Q: What does DFT (PBEsol) give for BGaInSb3 in Imm2?
A: The enthalpy of formation is 0.23 eV atom⁻¹.

Q: What does rev-vdW-DF2 give for a neutral S-on-Se antisite (site 1 of 5) in ordered Hf0.6Zr0.4SSe in P3m1 (45-atom supercell)?
A: The calculated widest gap in the density of states around E_F is 0.465 eV and the calculated energy of the lowest unoccupied state relative to the highest occupied state is 0.465 eV.

Task: estimate the DFT (r2SCAN) result for CuZn7Zr8 in Fd-3m (well-separated dopants).
Answer: density of electronic states g(E) within roughly 0.4 eV on either side of the Fermi level 0.631 states/eV per atom

Q: What does SCAN+rVV10 give for a neutral C-on-S antisite (next to 6 Ti) in ordered Zr0.5Ti1.5CS in P3m1 (32-atom supercell)?
A: The density of electronic states g(E) within roughly 0.4 eV on either side of the Fermi level is 0.306 states/eV per atom.